Relaxed structures from a DFT study of Ta on Ni's site at the 1/2⟨110⟩ edge dislocation in Ni (Fm-3m)

They can include metastable forms and reference structures, such as a clean host or a free molecule. Learned potentials proposed many of the starting structures, and made any amorphous part.

The defect in the dipole's cell (Ni743Ta, net moment 474.3 μB), relaxed in RPBE with the first 504 atoms held:
744
Lattice="39.1815 0 0 0.065 24.6281 2.177 0 0 8.7077" pbc="T T T"
Ni 5.108 1.244 0.644
Ni 7.734 1.296 0.631
Ni 10.379 1.299 0.629
Ni 13.014 1.258 0.639
Ni 28.683 6.847 0.636
Ni 23.668 6.92 0.636
Ni 26.174 6.865 0.636
Ni 31.193 6.863 0.636
Ni 33.701 6.915 0.635
Ni 21.172 7.009 0.636
Ni 36.202 7.001 0.634
Ni 18.698 7.128 0.649
Ni 38.684 7.111 0.64
Ni 33.866 0.796 0.716
Ni 36.464 0.9 0.699
Ni 39.068 1.021 0.682
Ni 2.495 1.144 0.663
Ni 15.633 1.165 0.658
Ni 1.95 7.242 0.672
Ni 16.267 7.271 0.694
Ni 4.35 7.377 0.751
Ni 13.881 7.39 0.792
Ni 6.726 7.414 0.866
Ni 9.112 7.386 0.933
Ni 11.504 7.396 0.901
Ni 17.029 3.124 1.344
Ni 3.725 3.226 1.322
Ni 14.4 3.247 1.309
Ni 6.372 3.305 1.284
Ni 9.052 3.316 1.261
Ni 11.738 3.307 1.273
Ni 32.53 2.794 1.404
Ni 35.106 2.874 1.392
Ni 37.691 2.981 1.375
Ni 1.107 3.103 1.352
Ni 24.971 8.947 1.364
Ni 27.45 8.913 1.356
Ni 29.931 8.911 1.356
Ni 32.411 8.943 1.363
Ni 22.498 9.021 1.375
Ni 34.887 9.013 1.372
Ni 20.04 9.131 1.393
Ni 37.35 9.117 1.386
Ni 0.614 9.246 1.412
Ni 17.6 9.268 1.424
Ni 34.765 15.207 1.408
Ni 3.046 9.382 1.454
Ni 15.171 9.404 1.471
Ni 5.475 9.473 1.51
Ni 12.743 9.474 1.529
Ni 37.196 15.342 1.452
Ni 0.458 15.472 1.48
Ni 2.919 15.581 1.495
Ni 15.308 15.595 1.495
Ni 5.393 15.655 1.505
Ni 7.874 15.692 1.512
Ni 10.355 15.694 1.513
Ni 12.835 15.663 1.506
Ni 7.901 9.487 1.557
Ni 10.321 9.48 1.565
Ni 7.706 5.32 1.839
Ni 10.4 5.315 1.826
Ni 4.979 5.29 1.928
Ni 13.115 5.297 1.888
Ni 18.449 5.08 2.047
Ni 2.304 5.186 2.016
Ni 15.824 5.208 1.991
Ni 26.131 4.813 2.101
Ni 28.675 4.793 2.104
Ni 31.219 4.811 2.102
Ni 23.583 4.872 2.093
Ni 33.765 4.868 2.095
Ni 21.026 4.964 2.076
Ni 36.318 4.956 2.081
Ni 38.884 5.065 2.058
Ni 31.156 10.986 2.083
Ni 33.618 11.035 2.101
Ni 36.073 11.129 2.122
Ni 38.519 11.255 2.146
Ni 6.521 23.87 2.143
Ni 9.123 23.899 2.14
Ni 11.729 23.88 2.143
Ni 1.777 11.389 2.175
Ni 16.441 11.41 2.183
Ni 4.22 11.498 2.208
Ni 13.998 11.509 2.219
Ni 6.668 11.551 2.242
Ni 35.863 17.345 2.189
Ni 38.304 17.478 2.225
Ni 1.602 17.592 2.234
Ni 4.101 17.68 2.233
Ni 6.608 17.737 2.232
Ni 11.627 17.743 2.233
Ni 14.134 17.693 2.233
Ni 9.118 17.758 2.233
Ni 35.293 23.446 2.207
Ni 37.903 23.568 2.189
Ni 1.325 23.69 2.171
Ni 3.924 23.797 2.155
Ni 14.329 23.814 2.152
Ni 9.111 11.559 2.261
Ni 11.552 11.55 2.251
Ni 1.19 1.083 2.85
Ni 3.801 1.199 2.83
Ni 14.324 1.217 2.825
Ni 6.419 1.277 2.813
Ni 9.055 1.302 2.806
Ni 11.7 1.285 2.81
Ni 29.938 6.85 2.813
Ni 24.92 6.888 2.813
Ni 27.428 6.852 2.813
Ni 32.447 6.885 2.813
Ni 22.418 6.961 2.812
Ni 34.953 6.954 2.812
Ni 19.931 7.065 2.817
Ni 37.446 7.053 2.812
Ni 0.732 7.174 2.829
Ni 17.476 7.196 2.843
Ni 34.812 13.142 2.85
Ni 35.164 0.845 2.885
Ni 37.765 0.959 2.868
Ni 3.156 7.313 2.882
Ni 15.07 7.342 2.914
Ni 37.253 13.266 2.881
Ni 0.512 13.399 2.909
Ni 2.961 13.516 2.931
Ni 15.26 13.531 2.935
Ni 5.305 19.762 2.947
Ni 7.85 19.805 2.942
Ni 10.393 19.809 2.942
Ni 12.938 19.773 2.947
Ni 5.539 7.412 2.986
Ni 12.693 7.405 3.028
Ni 5.42 13.593 2.951
Ni 7.882 13.627 2.967
Ni 10.342 13.628 2.97
Ni 12.802 13.6 2.956
Ni 36.792 19.465 3.01
Ni 0.195 19.583 2.977
Ni 2.755 19.685 2.958
Ni 7.917 7.398 3.088
Ni 10.31 7.385 3.107
Ni 7.709 3.316 3.446
Ni 10.396 3.313 3.439
Ni 38.988 3.041 3.541
Ni 18.335 3.058 3.535
Ni 2.413 3.166 3.515
Ni 15.718 3.189 3.505
Ni 5.044 3.275 3.48
Ni 13.074 3.287 3.467
Ni 26.21 8.926 3.536
Ni 28.69 8.908 3.532
Ni 31.171 8.923 3.536
Ni 23.733 8.979 3.546
Ni 33.65 8.973 3.544
Ni 31.243 2.767 3.585
Ni 33.817 2.83 3.576
Ni 36.397 2.925 3.561
Ni 21.267 9.072 3.56
Ni 36.121 9.061 3.555
Ni 18.818 9.197 3.583
Ni 38.576 9.179 3.574
Ni 1.832 9.315 3.608
Ni 16.385 9.34 3.623
Ni 35.98 15.273 3.609
Ni 38.416 15.409 3.645
Ni 3.975 21.765 3.647
Ni 6.55 21.832 3.638
Ni 11.697 21.841 3.638
Ni 14.274 21.78 3.647
Ni 9.123 21.859 3.636
Ni 4.26 9.437 3.658
Ni 13.957 9.45 3.677
Ni 6.689 9.487 3.714
Ni 9.111 9.482 3.743
Ni 11.531 9.481 3.729
Ni 1.686 15.53 3.666
Ni 4.155 15.623 3.677
Ni 14.072 15.634 3.678
Ni 6.633 15.678 3.686
Ni 9.115 15.697 3.69
Ni 11.595 15.683 3.687
Ni 35.373 21.423 3.711
Ni 37.983 21.548 3.684
Ni 1.394 21.666 3.663
Ni 9.055 5.318 4.001
Ni 11.751 5.312 4.023
Ni 6.346 5.315 4.052
Ni 14.48 5.262 4.12
Ni 19.742 5.019 4.241
Ni 37.598 5.008 4.248
Ni 0.997 5.125 4.218
Ni 17.145 5.144 4.201
Ni 3.63 5.245 4.156
Ni 24.858 4.838 4.275
Ni 27.404 4.798 4.28
Ni 29.947 4.797 4.28
Ni 32.491 4.835 4.277
Ni 22.306 4.915 4.263
Ni 35.04 4.909 4.266
Ni 32.387 11.005 4.269
Ni 34.847 11.077 4.288
Ni 37.297 11.19 4.31
Ni 0.557 11.322 4.337
Ni 17.661 11.343 4.344
Ni 34.66 17.274 4.329
Ni 2.625 23.747 4.339
Ni 5.222 23.839 4.325
Ni 15.63 23.765 4.337
Ni 7.821 23.89 4.318
Ni 10.426 23.895 4.318
Ni 13.029 23.852 4.323
Ni 2.998 11.449 4.368
Ni 5.444 11.532 4.402
Ni 12.774 11.536 4.413
Ni 15.22 11.467 4.377
Ni 7.89 11.559 4.431
Ni 10.331 11.557 4.436
Ni 37.078 17.414 4.389
Ni 0.359 17.538 4.409
Ni 2.849 17.64 4.411
Ni 5.354 17.713 4.409
Ni 12.881 17.723 4.41
Ni 7.863 17.752 4.409
Ni 10.373 17.755 4.41
Ni 33.986 23.393 4.394
Ni 36.598 23.506 4.375
Ni 39.206 23.63 4.357
Ni 39.068 1.021 5.036
Ni 2.495 1.144 5.017
Ni 5.109 1.244 4.998
Ni 15.633 1.165 5.012
Ni 7.734 1.296 4.985
Ni 10.379 1.299 4.983
Ni 13.014 1.258 4.993
Ni 28.683 6.847 4.99
Ni 23.668 6.92 4.989
Ni 26.174 6.865 4.99
Ni 31.193 6.863 4.99
Ni 33.701 6.915 4.989
Ni 21.172 7.009 4.99
Ni 36.202 7.001 4.988
Ni 18.698 7.128 5.003
Ni 38.684 7.111 4.994
Ni 1.95 7.242 5.026
Ni 16.267 7.271 5.048
Ni 33.589 13.097 5.01
Ni 36.033 13.2 5.043
Ni 33.866 0.796 5.069
Ni 36.464 0.9 5.053
Ni 4.35 7.376 5.105
Ni 13.881 7.39 5.146
Ni 38.473 13.333 5.073
Ni 1.735 13.461 5.097
Ni 4.189 13.56 5.118
Ni 6.651 13.615 5.137
Ni 9.112 13.63 5.148
Ni 11.572 13.618 5.142
Ni 14.032 13.571 5.123
Ni 1.477 19.636 5.143
Ni 4.031 19.727 5.128
Ni 14.212 19.741 5.128
Ni 6.578 19.788 5.12
Ni 9.122 19.812 5.119
Ni 11.665 19.796 5.121
Ni 6.726 7.414 5.22
Ni 35.48 19.403 5.214
Ni 38.089 19.525 5.168
Ni 9.112 7.386 5.287
Ni 11.504 7.395 5.255
Ni 6.372 3.305 5.638
Ni 9.051 3.316 5.615
Ni 11.738 3.307 5.626
Ni 35.106 2.874 5.746
Ni 37.691 2.981 5.728
Ni 1.107 3.103 5.706
Ni 17.029 3.124 5.698
Ni 3.725 3.226 5.675
Ni 14.4 3.247 5.663
Ni 24.971 8.947 5.717
Ni 27.45 8.913 5.71
Ni 29.931 8.911 5.71
Ni 32.411 8.943 5.716
Ni 22.498 9.021 5.729
Ni 34.887 9.013 5.726
Ni 20.04 9.131 5.746
Ni 37.35 9.117 5.739
Ni 32.53 2.794 5.758
Ni 0.614 9.246 5.765
Ni 17.6 9.268 5.778
Ni 3.046 9.382 5.808
Ni 15.171 9.404 5.825
Ni 34.765 15.207 5.761
Ni 37.196 15.342 5.806
Ni 0.458 15.472 5.834
Ni 2.919 15.581 5.849
Ni 15.308 15.595 5.849
Ni 0.1 21.609 5.85
Ni 2.686 21.719 5.832
Ni 5.263 21.803 5.819
Ni 12.985 21.815 5.818
Ni 7.837 21.851 5.813
Ni 10.41 21.855 5.814
Ni 5.475 9.473 5.864
Ni 7.901 9.487 5.911
Ni 10.321 9.48 5.919
Ni 12.743 9.474 5.883
Ni 5.393 15.655 5.858
Ni 7.874 15.692 5.866
Ni 10.355 15.694 5.867
Ni 12.835 15.663 5.86
Ni 36.681 21.485 5.874
Ni 7.706 5.32 6.193
Ni 10.4 5.315 6.18
Ni 13.115 5.297 6.241
Ni 15.824 5.208 6.345
Ni 4.98 5.29 6.282
Ni 23.583 4.872 6.447
Ni 33.765 4.868 6.449
Ni 21.026 4.964 6.43
Ni 36.318 4.956 6.435
Ni 18.449 5.08 6.401
Ni 38.884 5.065 6.412
Ni 2.304 5.186 6.37
Ni 31.156 10.986 6.437
Ni 26.131 4.813 6.455
Ni 28.675 4.793 6.458
Ni 31.219 4.811 6.456
Ni 33.618 11.035 6.455
Ni 36.073 11.129 6.476
Ni 38.519 11.255 6.5
Ni 1.777 11.389 6.529
Ni 16.441 11.41 6.537
Ni 35.863 17.345 6.543
Ni 37.903 23.568 6.542
Ni 1.325 23.69 6.525
Ni 3.924 23.797 6.508
Ni 14.329 23.814 6.506
Ni 6.521 23.87 6.497
Ni 9.123 23.899 6.494
Ni 11.729 23.88 6.496
Ni 4.22 11.498 6.562
Ni 13.998 11.509 6.572
Ni 6.668 11.551 6.596
Ni 9.111 11.559 6.614
Ni 11.552 11.55 6.605
Ni 38.304 17.478 6.579
Ni 1.602 17.592 6.588
Ni 4.101 17.68 6.587
Ni 6.608 17.737 6.586
Ni 11.627 17.743 6.587
Ni 14.134 17.693 6.587
Ni 9.118 17.758 6.587
Ni 35.293 23.446 6.561
Ni 35.164 0.845 7.239
Ni 37.765 0.959 7.222
Ni 1.19 1.083 7.204
Ni 3.801 1.199 7.184
Ni 14.324 1.217 7.179
Ni 6.419 1.277 7.167
Ni 9.056 1.302 7.16
Ni 11.699 1.285 7.164
Ni 29.938 6.85 7.167
Ni 24.92 6.888 7.167
Ni 27.428 6.852 7.167
Ni 32.447 6.885 7.167
Ni 22.418 6.961 7.166
Ni 34.953 6.954 7.166
Ni 19.931 7.065 7.171
Ni 37.446 7.053 7.167
Ni 0.732 7.174 7.183
Ni 17.476 7.196 7.197
Ni 3.156 7.313 7.236
Ni 34.812 13.142 7.204
Ni 37.253 13.266 7.235
Ni 15.07 7.342 7.268
Ni 5.539 7.412 7.34
Ni 0.512 13.399 7.263
Ni 2.961 13.516 7.285
Ni 15.26 13.531 7.289
Ni 5.42 13.593 7.305
Ni 7.882 13.627 7.321
Ni 10.342 13.628 7.324
Ni 12.802 13.6 7.31
Ni 0.195 19.583 7.331
Ni 2.755 19.685 7.312
Ni 5.305 19.762 7.3
Ni 7.85 19.805 7.296
Ni 10.393 19.809 7.296
Ni 12.938 19.773 7.301
Ni 7.917 7.398 7.442
Ni 12.694 7.405 7.382
Ni 36.792 19.465 7.364
Ni 10.31 7.385 7.461
Ni 5.044 3.275 7.834
Ni 7.709 3.316 7.8
Ni 10.396 3.314 7.793
Ni 13.074 3.287 7.821
Ni 31.243 2.767 7.939
Ni 33.817 2.83 7.93
Ni 36.397 2.925 7.915
Ni 38.988 3.041 7.895
Ni 18.335 3.058 7.889
Ni 2.413 3.167 7.869
Ni 15.718 3.19 7.859
Ni 26.21 8.926 7.89
Ni 28.69 8.908 7.886
Ni 31.171 8.923 7.89
Ni 23.733 8.979 7.9
Ni 33.65 8.973 7.898
Ni 21.267 9.072 7.914
Ni 36.121 9.061 7.909
Ni 18.818 9.197 7.937
Ni 38.576 9.179 7.928
Ni 1.832 9.315 7.962
Ni 16.385 9.34 7.977
Ni 4.26 9.437 8.012
Ni 13.957 9.45 8.031
Ni 35.98 15.273 7.963
Ni 38.416 15.409 7.999
Ni 1.686 15.53 8.02
Ni 4.155 15.623 8.031
Ni 14.072 15.634 8.032
Ni 6.633 15.678 8.04
Ni 9.115 15.697 8.045
Ni 11.595 15.683 8.042
Ni 37.984 21.548 8.038
Ni 1.394 21.666 8.017
Ni 3.975 21.765 8.001
Ni 6.55 21.832 7.992
Ni 11.697 21.841 7.992
Ni 14.274 21.78 8.001
Ni 9.123 21.859 7.99
Ni 6.689 9.487 8.068
Ni 9.111 9.482 8.098
Ni 11.531 9.481 8.083
Ni 35.373 21.423 8.065
Ni 6.346 5.315 8.406
Ni 9.054 5.318 8.355
Ni 11.751 5.312 8.377
Ni 3.63 5.245 8.51
Ni 14.48 5.262 8.474
Ni 24.858 4.838 8.629
Ni 27.404 4.798 8.634
Ni 29.947 4.797 8.635
Ni 32.491 4.835 8.631
Ni 22.306 4.915 8.617
Ni 35.04 4.909 8.62
Ni 19.742 5.019 8.595
Ni 37.598 5.008 8.602
Ni 0.997 5.125 8.572
Ni 17.145 5.144 8.556
Ni 32.387 11.005 8.623
Ni 34.847 11.077 8.642
Ni 37.297 11.19 8.664
Ni 0.557 11.322 8.691
Ni 17.661 11.343 8.698
Ni 2.998 11.449 8.722
Ni 15.22 11.467 8.731
Ni 34.66 17.274 8.683
Ni 37.078 17.414 8.743
Ni 33.986 23.393 8.749
Ni 36.598 23.506 8.729
Ni 39.206 23.63 8.711
Ni 2.625 23.747 8.694
Ni 5.222 23.839 8.679
Ni 15.63 23.765 8.691
Ni 7.821 23.89 8.672
Ni 10.426 23.895 8.672
Ni 13.029 23.852 8.677
Ni 5.444 11.532 8.757
Ni 12.774 11.536 8.767
Ni 7.89 11.559 8.785
Ni 10.331 11.557 8.79
Ni 0.359 17.538 8.763
Ni 2.85 17.64 8.765
Ni 5.354 17.713 8.763
Ni 12.881 17.723 8.764
Ni 7.863 17.752 8.763
Ni 10.373 17.755 8.764
Ni 33.589 13.097 9.364
Ni 36.033 13.2 9.397
Ni 38.473 13.333 9.427
Ni 1.735 13.461 9.452
Ni 4.189 13.56 9.472
Ni 6.651 13.615 9.491
Ni 9.112 13.63 9.502
Ni 11.572 13.618 9.496
Ni 14.032 13.571 9.477
Ni 38.089 19.525 9.522
Ni 1.477 19.636 9.497
Ni 4.031 19.727 9.482
Ni 14.212 19.741 9.482
Ni 6.578 19.788 9.475
Ni 9.121 19.812 9.473
Ni 11.665 19.796 9.475
Ni 35.48 19.403 9.569
Ni 36.681 21.485 10.228
Ni 0.1 21.609 10.204
Ni 2.686 21.719 10.186
Ni 5.263 21.803 10.173
Ni 12.985 21.815 10.173
Ni 7.837 21.851 10.168
Ni 10.41 21.855 10.168
Ni 26.063 0.734 0.718
Ni 28.676 0.718 0.73
Ni 31.273 0.732 0.726
Ni 23.46 0.806 0.708
Ni 20.851 0.919 0.698
Ni 18.245 1.041 0.678
Ni 24.808 2.798 1.401
Ni 27.383 2.755 1.407
Ni 29.957 2.754 1.409
Ni 22.228 2.883 1.388
Ni 19.636 2.995 1.369
Ni 25.068 15.111 1.351
Ni 32.335 15.125 1.352
Ni 22.633 15.194 1.404
Ni 20.208 15.355 1.452
Ni 17.767 15.488 1.48
Ni 28.701 17.219 1.93
Ni 26.308 17.213 1.977
Ni 31.089 17.188 1.993
Ni 23.774 11.037 2.105
Ni 26.235 10.987 2.084
Ni 28.695 10.974 2.075
Ni 21.32 11.137 2.126
Ni 23.91 17.158 2.124
Ni 33.466 17.216 2.104
Ni 18.879 11.273 2.152
Ni 21.539 17.355 2.188
Ni 19.103 17.493 2.224
Ni 16.629 17.607 2.233
Ni 27.441 23.339 2.244
Ni 30.06 23.312 2.237
Ni 24.775 23.365 2.219
Ni 32.682 23.354 2.227
Ni 22.132 23.481 2.21
Ni 19.534 23.587 2.186
Ni 16.928 23.711 2.169
Ni 16.939 1.104 2.846
Ni 27.478 13.049 2.788
Ni 29.919 13.044 2.788
Ni 25.034 13.063 2.818
Ni 32.365 13.066 2.815
Ni 27.362 0.711 2.898
Ni 29.974 0.716 2.906
Ni 24.761 0.762 2.887
Ni 32.57 0.759 2.899
Ni 22.161 0.852 2.878
Ni 19.551 0.976 2.866
Ni 22.586 13.14 2.853
Ni 20.148 13.279 2.883
Ni 17.708 13.417 2.911
Ni 20.616 19.48 3.006
Ni 18.039 19.6 2.977
Ni 15.484 19.701 2.958
Ni 23.245 19.337 3.099
Ni 34.155 19.347 3.075
Ni 26.083 19.303 3.229
Ni 28.753 19.29 3.213
Ni 31.444 19.286 3.176
Ni 26.277 15.123 3.5
Ni 28.699 15.122 3.476
Ni 31.121 15.114 3.503
Ni 28.668 2.746 3.584
Ni 23.518 2.836 3.571
Ni 26.095 2.77 3.58
Ni 20.934 2.934 3.555
Ni 23.852 15.129 3.575
Ni 33.55 15.156 3.557
Ni 21.426 15.28 3.608
Ni 18.991 15.425 3.645
Ni 16.54 15.546 3.666
Ni 24.705 21.312 3.73
Ni 32.745 21.322 3.747
Ni 22.05 21.434 3.712
Ni 19.444 21.566 3.684
Ni 16.853 21.685 3.663
Ni 27.42 21.305 3.784
Ni 30.086 21.292 3.777
Ni 27.505 17.221 4.115
Ni 29.898 17.207 4.128
Ni 25.12 17.196 4.204
Ni 32.278 17.187 4.224
Ni 25.004 11.006 4.271
Ni 27.465 10.978 4.253
Ni 29.926 10.975 4.253
Ni 22.546 11.081 4.293
Ni 20.099 11.204 4.315
Ni 22.739 17.269 4.337
Ni 20.33 17.428 4.39
Ni 17.871 17.554 4.408
Ni 15.383 17.654 4.41
Ni 26.089 23.319 4.394
Ni 28.744 23.312 4.42
Ni 31.374 23.326 4.411
Ni 23.462 23.395 4.379
Ni 20.84 23.521 4.375
Ni 18.231 23.65 4.355
Ni 20.859 0.91 5.048
Ni 18.247 1.039 5.032
Ni 28.7 13.042 4.959
Ni 31.142 13.049 4.976
Ni 23.809 13.091 5.018
Ni 26.256 13.053 4.976
Ni 21.367 13.209 5.045
Ni 26.062 0.732 5.073
Ni 28.665 0.705 5.077
Ni 31.272 0.731 5.08
Ni 23.461 0.803 5.062
Ni 18.929 13.35 5.075
Ni 16.486 13.479 5.1
Ni 16.762 19.654 5.143
Ni 21.906 19.41 5.218
Ni 19.326 19.542 5.169
Ni 24.65 19.309 5.313
Ni 32.803 19.305 5.304
Ni 27.447 19.289 5.4
Ni 30.09 19.285 5.385
Ni 22.227 2.882 5.741
Ni 19.637 2.994 5.722
Ni 25.068 15.128 5.708
Ni 27.495 15.116 5.657
Ni 29.912 15.116 5.661
Ni 32.336 15.125 5.706
Ni 24.807 2.798 5.753
Ni 27.382 2.753 5.76
Ni 29.955 2.751 5.762
Ni 22.637 15.208 5.767
Ni 20.21 15.355 5.806
Ni 17.768 15.489 5.834
Ni 15.562 21.736 5.831
Ni 26.047 21.29 5.922
Ni 31.419 21.298 5.941
Ni 23.38 21.367 5.89
Ni 34.063 21.366 5.905
Ni 20.749 21.501 5.876
Ni 18.147 21.628 5.85
Ni 28.748 21.297 5.966
Ni 26.321 17.193 6.314
Ni 28.706 17.216 6.288
Ni 31.092 17.19 6.346
Ni 26.235 10.985 6.436
Ni 28.696 10.972 6.427
Ni 23.938 17.219 6.442
Ni 23.774 11.036 6.459
Ni 21.32 11.138 6.479
Ni 18.878 11.273 6.506
Ni 33.467 17.216 6.458
Ni 21.548 17.354 6.549
Ni 19.536 23.585 6.541
Ni 16.929 23.71 6.523
Ni 19.108 17.494 6.58
Ni 16.63 17.607 6.587
Ni 27.404 23.304 6.584
Ni 30.06 23.312 6.594
Ni 24.776 23.367 6.555
Ni 32.682 23.353 6.581
Ni 22.157 23.454 6.554
Ni 27.484 13.035 7.139
Ni 29.921 13.044 7.142
Ni 24.761 0.764 7.245
Ni 22.159 0.857 7.232
Ni 19.553 0.974 7.217
Ni 16.94 1.104 7.199
Ni 22.584 13.14 7.207
Ni 25.033 13.061 7.17
Ni 32.366 13.066 7.169
Ni 20.146 13.277 7.237
Ni 27.366 0.717 7.253
Ni 29.969 0.712 7.256
Ni 32.569 0.759 7.253
Ni 17.708 13.417 7.265
Ni 18.041 19.6 7.33
Ni 15.484 19.701 7.311
Ni 34.155 19.346 7.428
Ni 23.272 19.356 7.418
Ni 20.624 19.479 7.371
Ni 26.036 19.279 7.51
Ni 31.444 19.287 7.529
Ni 28.753 19.286 7.579
Ni 26.294 15.084 7.847
Ni 28.704 15.121 7.831
Ni 28.671 2.749 7.938
Ni 23.518 2.837 7.925
Ni 26.096 2.771 7.934
Ni 20.933 2.937 7.909
Ni 23.846 15.142 7.91
Ni 31.123 15.115 7.857
Ni 33.551 15.157 7.911
Ni 21.42 15.276 7.962
Ni 18.99 15.425 7.999
Ni 16.539 15.546 8.019
Ni 19.446 21.565 8.039
Ni 16.853 21.685 8.017
Ni 24.714 21.339 8.084
Ni 27.384 21.285 8.125
Ni 30.085 21.291 8.133
Ni 32.746 21.322 8.1
Ni 22.067 21.432 8.06
Ni 25.133 17.134 8.526
Ni 27.501 17.215 8.471
Ni 29.899 17.206 8.483
Ni 25.004 11.005 8.625
Ni 27.466 10.974 8.608
Ni 29.925 10.976 8.608
Ni 22.545 11.08 8.646
Ni 32.278 17.188 8.579
Ni 20.098 11.201 8.669
Ni 22.753 17.277 8.685
Ni 20.335 17.429 8.745
Ni 23.464 23.406 8.741
Ni 20.846 23.519 8.724
Ni 18.232 23.649 8.709
Ni 17.872 17.553 8.761
Ni 15.383 17.653 8.763
Ni 26.092 23.332 8.758
Ni 28.73 23.302 8.764
Ni 31.373 23.325 8.765
Ni 26.258 13.045 9.331
Ni 28.699 13.044 9.315
Ni 31.141 13.05 9.33
Ni 23.809 13.092 9.366
Ni 21.364 13.203 9.398
Ni 18.928 13.35 9.429
Ni 16.485 13.478 9.454
Ni 19.311 19.541 9.521
Ni 16.757 19.654 9.496
Ni 21.929 19.42 9.567
Ta 24.679 19.289 9.694
Ni 27.415 19.295 9.744
Ni 30.11 19.284 9.736
Ni 32.809 19.307 9.656
Ni 27.489 15.123 10.01
Ni 29.91 15.116 10.016
Ni 20.746 21.502 10.226
Ni 18.145 21.628 10.204
Ni 15.561 21.737 10.185
Ni 26.084 21.331 10.308
Ni 28.747 21.295 10.31
Ni 31.422 21.299 10.296
Ni 23.359 21.396 10.262
Ni 34.064 21.367 10.259
